First-principles data

a parallel bilayer of CdI2-type CaBr2 in AbC BcA stacking, sites lettered from the bottom, anions in capitals by HSE06-D3(BJ) on r2SCAN+rVV10 geometries (remark: not checked against measurements; sensitive to the layer spacing, which this method didn't relax) → energy difference ΔE from the AbC AbC configuration -1.12 meV per unit cell